First-principles data

Formula & Space group & Case & Theory & Remark & Result \\
\hline
CuAlSeTe & Cc & (010) surface, 16.3 Å film & HISS & - & valence band maximum below the vacuum level 6.13 eV \\
PdAl2 & Fm-3m & - & HISS & - & average DOS within approximately ±0.4 eV of the Fermi level 0.329 states/eV per atom \\
Rh₂FeTi₃ & P4/mmm, No. 123 & (110)-oriented surface, thickness t = 8.2 Å & DFT (PBEsol) & - & calculated Eg 0.00 eV \\
ordered Cd₀.₄Hg₀.₂Zn₀.₄S & Cm, No. 8 & neutral vacancy on the zinc sublattice (site 1 of 2), supercell of 30 atoms & HSE06 hybrid DFT & - & calculated maximum gap around the Fermi energy 1.960 eV; calculated E_gap (HOMO-LUMO) 0.000 eV \\
Co2ZrSi2 & I4/mmm & - & r2SCAN+rVV10 & - & average DOS within approximately ±0.4 eV of the Fermi level 0.482 states/eV per atom \\
wolframite-type magnesium tungstate & P2/c, No. 13 & substitutional gold on the magnesium site, 1 of 4 replaced & r2SCAN meta-GGA & - & unit-cell parameter a 4.747 Å; lattice parameter b 5.812 Å; c-axis lattice parameter 4.956 Å; mean distance between the dopant and its 6 nearest neighbours 2.236 Å; change in cell volume per atom 4.235 % \\
Zn2NBr & Pna21 & (100) surface, 15.5 Å film & SOGGA & - & valence band maximum below the vacuum level 5.63 eV \\
Ni₂TaP₂ & - & (11-20) film, film thickness ~15 Å, plane indexed on the ordered lattice, Pt replacing the outermost Ni atoms & vdW-DF-C09 & - & average DOS within approximately ±0.2 eV of the Fermi level 0.559 states/eV per atom \\
AgCaSb & Pnma, No. 62 & (010)-oriented surface, thickness t = 9.1 Å & HSE12 & - & calculated smallest direct gap 1.041 eV \\
Ti8MnFe5Pd2 & I4/mmm & - & DFT (PBEsol) & - & ΔEf -0.43 eV/atom \\
ThCsS₂F & P2₁/m, No. 11 & (010)-oriented surface, thickness t = 4.2 Å & PET-MAD-S 1.6 (machine-learned potential) & - & specific surface energy 0.53 J/m^2 \\
211 MAX phase AlTa₂C & - & (11-20)-oriented surface, thickness t = 4.6 Å & DFT (PBEsol) & doubtful & average DOS within approximately ±0.2 eV of the Fermi level 0.439 states/eV per atom \\
SnZnCuAgTe₄ & I-4, No. 82 & substitutional gold on the zinc site, 1 of 5 replaced & r2SCAN meta-GGA & - & substitution energy E_sub 0.99 eV \\
Cu₂CoZr & I4/mmm, No. 139 & neutral interstitial boron atom, vs. pure elements, 36 atoms/cell & BEEF-vdW & doubtful: it includes the strain energy of another functional's geometry & defect formation energy 1.01 eV \\
chalcopyrite-type zinc tin antimonide & - & substitutional manganese on the tin site, dopant: Mn, 25% & r2SCAN meta-GGA & doubtful: the moment doesn't fit the electron count, so bands are partly filled on this k-mesh & total spin magnetic moment of the cell 3.642 μB; highest spin magnetic moment among all atomic sites 4.162 μB \\
Zr₃GeN & Cmcm, No. 63 & substitutional carbon on the nitrogen site, 1 of 6 replaced & DFT (PBEsol) & - & average DOS within approximately ±0.4 eV of the Fermi level 0.495 states/eV per atom \\